Crystal; Space group; System; Theory; Result
trigonal InGa3TeSe3; P3m1, No. 156; Sb-on-Se substitution (Sb_Se) (site 2 of 3), 1/12 substitution; PBE0; "calculated maximum gap around the Fermi energy 0.994 eV; calculated ε(lowest unoccupied) − ε(highest occupied) 0.000 eV"
orthorhombic KNa2Cl3; Immm, No. 71; -; r2SCAN+D3(BJ); ΔE_f -2.18 eV per atom